Compound, Case, Theory, Remark, Highest filled level relative to the polar Pca21 film's (aligned at the anions) [eV], Lowest empty level relative to the polar Pca21 film's (aligned at the anions) [eV]
"gallium-doped Hf0.5Zr0.5O2 in the polar Pca2_1 phase, Ga on 12.5% of cation sites with compensating V_O on 3.12% of O sites", "film constrained in plane to the (001) net of the polar phase, biaxially strained by 0%, own lowest-energy orientation, alloy modeled by one Hf14Zr14Ga4O62 SQS", HSE06 on r2SCAN+rVV10 geometries, not checked against measurements, 0.00, 0.00
antipolar o-HfO2 (Pbca) with 6.25% La cation substitution compensated by 1.56% vacancies on the O sublattice, "film constrained in plane to the (111) net of the polar phase, biaxially strained by -2%, own lowest-energy orientation, alloy modeled by one Hf30La2O63 SQS", HSE06 on r2SCAN+rVV10 geometries, not checked against measurements, 0.01, -0.04
polar orthorhombic (Pca21) Hf0.5Zr0.5O2 with Ba on 6.25% of the cation sites and compensating vacancies on 3.12% of the O sites, "clamped to the polar phase's (111) plane at -2% biaxial strain, in its own lowest orientation, one quasi-random Hf15Zr15Ba2O62 cell", HSE06 on r2SCAN+rVV10 geometries, not checked against measurements, 0.00, 0.00
antipolar o-ZrO2 (Pbca) with 6.25% Ba cation substitution compensated by 3.12% vacancies on the O sublattice, "film constrained in plane to the (111) net of the polar phase, biaxially strained by +2%, own lowest-energy orientation, alloy modeled by one Zr30Ba2O62 SQS", HSE06 on r2SCAN+rVV10 geometries, not checked against measurements; the polar phase is strongly distorted, -0.18, -0.12
antipolar o-Hf0.5Zr0.5O2 (Pbca) with 12.5% La cation substitution compensated by 3.12% vacancies on the O sublattice, "film constrained in plane to the (111) net of the polar phase, biaxially strained by 0%, own lowest-energy orientation, alloy modeled by one Hf14Zr14La4O62 SQS", HSE06 on r2SCAN+rVV10 geometries, not checked against measurements, -0.06, -0.07
centrosymmetric orthorhombic (Pbcn) HfO2 with Ti dopants on 6.25% of the metal sites, "film constrained in plane to the (001) net of the polar phase, biaxially strained by 0%, own lowest-energy orientation, alloy modeled by one Hf30Ti2O64 SQS", HSE06 on r2SCAN+rVV10 geometries, not checked against measurements, -0.29, 0.13
"scandium-doped ZrO2 in the polar Pca2_1 phase, Sc on 12.5% of cation sites with compensating V_O on 3.12% of O sites", "film constrained in plane to the (001) net of the polar phase, biaxially strained by +2%, own lowest-energy orientation, alloy modeled by one Zr28Sc4O62 SQS", HSE06 on r2SCAN+rVV10 geometries, not checked against measurements; the polar phase is strongly distorted, -0.01, 0.01
P21/c monoclinic phase of HfO2 with Ba dopants at 6.25% of cation sites and charge-neutralizing O vacancies at 3.12% of sites, "film constrained in plane to the (001) net of the polar phase, biaxially strained by 0%, own lowest-energy orientation, alloy modeled by one Hf30Ba2O62 SQS", HSE06 on r2SCAN+rVV10 geometries, not checked against measurements, 0.03, -0.42
non-polar orthorhombic (Pbcn) HfO2 with La on 12.5% of the cation sites and compensating vacancies on 3.12% of the O sites, "clamped to the polar phase's (001) plane at -2% biaxial strain, in its own lowest orientation, one quasi-random Hf28La4O62 cell", HSE06 on r2SCAN+rVV10 geometries, not checked against measurements; the polar phase is strongly distorted, -0.35, -0.81
"yttrium and niobium co-doped HfO2, antipolar orthorhombic phase (Pbca), at 6.25% and 6.25% of cation sites, respectively", "film constrained in plane to the (001) net of the polar phase, biaxially strained by -2%, own lowest-energy orientation, alloy modeled by one Hf28Y2Nb2O64 SQS", HSE06 on r2SCAN+rVV10 geometries, not checked against measurements, -0.15, -0.15
polar orthorhombic (Pca21) ZrO2 with Sn on 6.25% of the cation sites, "clamped to the polar phase's (001) plane at -2% biaxial strain, in its own lowest orientation, one quasi-random Zr30Sn2O64 cell", HSE06 on r2SCAN+rVV10 geometries, not checked against measurements, -0.03, -0.12
antipolar o-ZrO2 (Pbca) with uncompensated V_O on 1.56% of O sites, "lattice-matched to the (111) plane of the polar phase at 0% biaxial strain, in its own lowest-energy orientation, Zr32O63 supercell", HSE06 on r2SCAN+rVV10 geometries, not checked against measurements, -0.02, -0.06
"P42/nmc tetragonal ZrO2, La on 6.25% of cation sites, compensating O vacancies on 1.56% of O sites", "film constrained in plane to the (111) net of the polar phase, biaxially strained by +2%, own lowest-energy orientation, alloy modeled by one Zr30La2O63 SQS", HSE06 on r2SCAN+rVV10 geometries, "not checked against measurements; the tetragonal cell is distorted, and is tetragonal only on average", -0.01, 0.53
tetragonal (P42/nmc) ZrO2 with Ga on 6.25% of the cation sites and compensating vacancies on 1.56% of the O sites, "clamped to the polar phase's (001) plane at +1% biaxial strain, in its own lowest orientation, one quasi-random Zr30Ga2O63 cell", HSE06 on r2SCAN+rVV10 geometries, not checked against measurements, -0.14, 0.12
polar orthorhombic (Pca21) Hf0.5Zr0.5O2 with Y on 12.5% of the cation sites and compensating vacancies on 3.12% of the O sites, "clamped to the polar phase's (001) plane at 0% biaxial strain, in its own lowest orientation, one quasi-random Hf14Zr14Y4O62 cell", HSE06 on r2SCAN+rVV10 geometries, not checked against measurements, 0.00, 0.00